Calculated properties

## Au3Ag2Cu7 (space group P-4m2)
DFT (r2SCAN) results
remark: doubtful: it includes the strain energy of another functional's geometry
formation energy from the elements: 0.0 eV atom⁻¹

## scandium copper gallium oxide (ScCu2GaO4) (space group P-31m, #162)
DFT (PBEsol) results
formation energy from the elements: -1.9 eV atom⁻¹

## LiMgAs (space group P4/nmm)
PET-OMat-S (machine-learned potential) results
formation energy from the elements: -0.7 eV atom⁻¹

## potassium cesium sulfide (K5CsS6) (space group Amm2, #38)
PET-OMAD-S (machine-learned potential) results
formation energy from the elements: -1.0 eV atom⁻¹